orthorhombic Cu2ZnSnSe2S2 in Pmn21, no. 31 was studied in r2SCAN, where its cell volume per atom equals 21.4 A^3/atom. Within PBEsol+D3(BJ), monoclinic Ga2Si2O7 in C2/m, no. 12 is found to have a calculated direct band gap of 3.790 eV. tetragonal W2Ti2Ge3Si5 in P4mm, no. 99 was studied in r2SCAN+rVV10, where its ΔEf equals -0.24 eV/atom. Within r2SCANh, monoclinic Ba2Nb2O7 in C2/m, no. 12 (at 12 gigapascals) is found to have a calculated direct band gap of 4.121 eV. Within PBEsol, trigonal NaCaLaBr6 in P3, no. 143 is found to have a static dielectric constant of 11.5. Within r2SCAN, orthorhombic K2NaSbS2Se2 in Fmm2, no. 42 is found to have a mean electronic dielectric constant ε∞ of 4.196 and a n∞ (orientational average) of 2.048. cubic BaSrGe in F-43m, no. 216 was studied in PET-MAD-S 1.6+D3(BJ) (machine-learned potential) (remark: without LO-TO splitting), where its highest optical phonon frequency at Γ equals 128 cm⁻¹. Hf3S5Te in P3m1 was studied in r2SCAN+rVV10, where its lowest optical phonon frequency at Γ (imaginary shown as negative) equals 18.19 cm⁻¹.